Computed values

gahnite (Al2ZnO4), zinc-site selenium, dopant: Se, 12.5% by GGA-PBEsol → calculated largest Eg near the Fermi energy 2.043 eV, calculated energy separation between the highest filled and lowest empty states 2.043 eV